At the hybrid DFT (HSE06) level, YP5O14 in C2/c shows a calculated least direct gap of 7.56 eV and a calculated band gap with spin-orbit coupling of 7.50 eV.
At the r²SCAN+U level, BaAcCrO4 in I4mm shows a calculated least direct gap of 2.75 eV and a calculated band gap with spin-orbit coupling of 2.76 eV.
At the r²SCAN+rVV10 level, C13H22O in P-1 shows a calculated least direct gap of 4.96 eV.
According to r²SCAN+U, Fr2AgNiF6 in I4/mmm has a calculated least direct gap of 0.83 eV and a calculated band gap with spin-orbit coupling of 0.66 eV.